In3AsSe6 (No. 2) by HSE06 → computed least direct gap 1.90 eV, computed band gap with spin-orbit coupling 1.41 eV
Mn8Co (I4/mmm) by r2SCAN → net magnetic moment 0.00 μB/atom